Task: estimate the r2SCAN result for a Ga atom (bonded to 5 O; to 4 O without the defect; 3.54 Å from the defect) at interstitial H (charge -1; as H on metal; nearest metals Ga at 1.6 Å, Zn at 2.3 Å, Zn at 2.4 Å, Ga at 2.7 Å and Zn at 3.1 Å) in amorphous In-Ga-Zn oxide (In:Ga:Zn = 1:3:2) (remark: such values missed their lab check; a learned potential made the glass; usually not the lowest form at this charge).
Answer: quadrupole coupling C_Q of ⁷¹Ga -12.6 MHz and field-gradient asymmetry η 0.76

Q: What does RPBE//r²SCAN+rVV10 give for the reaction GeCl3* + H* → GeCl2* + HCl(g) (elimination from an adsorbed fragment; the group's Cl leaves with the other site's H) at the two atoms of one dimer (Si-GeCl3 and Si-H) on otherwise H-covered Si(001)-2×1 (2.36 nm² cell) (remark: not checked against measurements; the saddle may be that of another motion)?
A: The activation barrier is 2.34 eV.

Q: What does PBEsol on HSE06 geometries give for a N(i)-Hf(Al) pair in wurtzite aluminum nitride (space group P6_3mc, #186) (charge +1, spin 1/2, about C1 symmetry, nucleus: Al with 4 N at 1.80 to 1.86 Å, 1.8 Å from the atom with the most spin)?
A: The quadrupole coupling eQVzz/h of ²⁷Al is 5.35 MHz and the net spin on the atom (in its Voronoi cell) is 0.009 electrons.

Q: What does RPBE//rev-vdW-DF2 give for the reaction AlH(Cp)* → AlH* + (Cp)* on Al/Cu-terminated θ-CuAl2(101) (remark: DFT didn't follow the whole path)?
A: The activation barrier from the adsorbed reactant is 1.00 eV.

Q: What does HISS give for an O vacancy near the interface of amorphous La2O3 on amorphous SiO2 (6.1 Å into the amorphous La2O3 from interface 1, total charge +2, reaction: H in the O vacancy + H on a nearby anion → the vacancy + H2) (remark: one path at one site in one model; not checked against measurements)?
A: The forward barrier is 1.36 eV.

Task: estimate the HSE06 result for a technetium-on-gallium substitution in zinc-blende GaP (space group F-43m, no. 216) (charge -1, spin 1/2, about C3v symmetry, nucleus: Tc with 4 P at 2.29 to 2.33 Å, part of the defect and with the most spin).
Answer: net spin on the atom (in its Voronoi cell) 0.557 electrons, net s spin on the atom (in its PAW sphere) 0.003 electrons, net p spin on the atom (in its PAW sphere) 0.016 electrons, net d spin on the atom (in its PAW sphere) 0.409 electrons and net f spin on the atom (in its PAW sphere) -0.001 electrons

Task: estimate the r²SCAN ΔSCF on HSE06 geometries result for an added B atom (bonded to 3 Si at 2.00 to 2.02 Å; 1.0 Å into the Si from the interface) at a Si dangling bond (backed by three Si, a model of the Pb1 centre) with B in place of the Si (charge -1; spin moment 1 μB; 1.0 Å into the Si from the interface) in a stack of SiO2-on-silicon system with (001) substrate orientation (remark: atoms' shifts narrowly missed their lab check; one small model of the interface; the mean of any spin-split line).
Answer: core-level B 1s binding energy (from the valence band maximum of Si, calibrated to one measured line) 186.92 eV

Q: What does HSE06 on r²SCAN geometries give for an O atom (bonded to 3 Ga at 1.84 to 1.96 Å) in amorphous Ga-Zn oxide (Ga:Zn = 5:1) (defect-free, quenched sample 8) (remark: such values missed their lab check; a learned potential made the glass)?
A: The quadrupole coupling C_Q of ¹⁷O is 5.07 MHz.

Q: What does PBEsol on HSE06 geometries give for a Zr(Al)-Y(Al) pair in α-alumina (charge -1, spin 1, about C1 symmetry, nucleus: Y with 6 O at 2.10 to 2.30 Å, part of the defect, 2.7 Å from the atom with the most spin)?
A: The net spin on the atom (in its Voronoi cell) is 0.343 electrons.

Q: What does r2SCAN give for an O atom (bonded to 1 In and 2 Ga; 3.22 Å from the defect) at interstitial H (charge +1; as a hydroxyl; nearest metals Ga at 2.4 Å, Ga at 2.5 Å, Ga at 2.6 Å, In at 2.8 Å and Ga at 2.8 Å) in amorphous InGaO_x (In/Ga = 1/5) (remark: not checked against measurements; a learned potential made the glass; without the cell's charged background, about 0.2 eV higher per unit of positive charge; with the core hole its sign may differ)?
A: The initial-state O 1s binding-energy shift (relative to its element's mean in the defect-free film) is 0.20 eV and the initial-state O 1s binding-energy shift (relative to the same atom without the defect) is 0.17 eV.

Task: estimate the RPBE + transition-state theory with a kT/h prefactor result for a regular Si-N bond near the interface of nitrided SiO2 on the polar faces of 4H-SiC (0.3 Å into the amorphous SiO2 from interface 1, the Si face, (0001), of 4H-SiC against nitrided SiO2, total charge 0, reaction: among the atoms of Si-N + HCl, a step that breaks Si-C and Cl-H and forms Si-Cl, Si-C and N-H) (remark: one path at one site in one model; a more direct path may be much lower; more than one step, with one saddle converged; the reactants have a lower arrangement; not checked against measurements).
Answer: log10 of the zero-point-corrected forward rate per second (at 125 °C) 9.0 and log10 of the zero-point-corrected forward rate per second (at 400 °C) 10.8

Task: estimate the r2SCAN result for a Zn atom (bonded to 3 O; to 4 O without the defect; 2.74 Å from the defect) at interstitial H (charge -1; as a hydroxyl; nearest metals Zn at 2.2 Å, In at 2.5 Å, Zn at 2.5 Å, Zn at 2.6 Å and Zn at 2.7 Å) in amorphous In-Zn oxide (In:Zn = 1:2) (remark: not checked against measurements; a learned potential made the glass; it may ionize in a larger cell; metals trap two of the electrons, and in HSE06 such forms are almost never as stable as charge +1; includes a lasting rearrangement of the glass; without the cell's charged background, about 0.2 eV higher per unit of positive charge; with the core hole its sign may differ).
Answer: initial-state Zn 1s binding-energy shift (relative to its element's mean in the defect-free film) 0.44 eV and initial-state Zn 1s binding-energy shift (relative to the same atom without the defect) 0.46 eV

Q: What does r2SCAN give for a Ga atom (bonded to 4 O; 3.52 Å from the defect) at an O vacancy (charge 0; the missing O was bonded to 2 Ga and 1 Zn; nearest metals Ga at 1.4 Å, Ga at 1.7 Å, Zn at 2.1 Å, Ga at 3.5 Å and Ga at 3.8 Å) in amorphous GaZnO_x (Ga/Zn = 2/1) (remark: such values missed their lab check; a learned potential made the glass)?
A: The quadrupole coupling C_Q of ⁷¹Ga is 15.6 MHz and the field-gradient asymmetry η is 0.69.

Q: What does RPBE give for Zn3 cluster on Ir(111) (lowest-energy geometry found, no chemical reaction with the support) (remark: the same calculation in r2SCAN+rVV10 missed its lab check)?
A: The binding energy per atom against isolated adatoms (positive if bound) is 0.06 eV, the energy to detach one atom as an isolated adatom is 0.21 eV, the energy per atom relative to the bulk metal is -0.50 eV and the binding energy per atom against free atoms (positive if bound) is 1.24 eV.

Q: What does PBEsol ΔSCF on r²SCAN geometries give for an Al(Zn)-Ag(Zn) pair in cubic zinc sulfide (charge 0, atom: S with 1 Al at 2.23 Å, 2 Zn at 2.34 Å and 1 Ag at 2.51 Å, 2.2 Å from the defect) (remark: such values missed their lab check, which had only other elements)?
A: The core-level S 2p binding-energy shift (relative to the perfect crystal) is 0.03 eV.

Q: What does PBEsol give for the band of the Ru-O stretch of O bonded to C and Ru (mixed with the skeletal bend at Ru bonded to four O; one mode per cell) at the reacting site after the step O-Ru(C5H5)* + HCOOH → O-Ru(O2CH)* + CpH (earlier: RuCp2 binds at O-H and loses Cp as CpH) on α-cristobalite SiO2(101) surface with 4.9 single silanol groups per nm² (lateral cell size 1.6 nm²) (remark: not checked against measurements; the product may have lower forms; less sure, as it couples to atoms that were held)?
A: The infrared intensity (per cell, field normal to the surface) is 11 km/mol.